compound & system & method & remark & quadrupole coupling C_Q of ¹⁷O [MHz] & field-gradient asymmetry η \\
\hline
InGaZnO$_{4}$ in a low-density amorphous state at 5.24 g/cm³ & O atom (bonded to 1 Ga and 3 Zn at 1.83 to 2.15 Å), pristine, quenched model 4 & r2SCAN meta-GGA & such values missed their lab check; a learned potential made the glass & 3.30 & 0.77 \\